IrPd2Bi4 (C2/m); r²SCAN; theoretical band gap 0.0 eV
Fe3O4F2 (C2/m); HSE06; theoretical band gap 1.3 eV
NaTl2IrCl6 (Fm-3m); HSE06; theoretical band gap 3.1 eV
SrAl2P2 (P63/mmc); HSE06; theoretical band gap 0.7 eV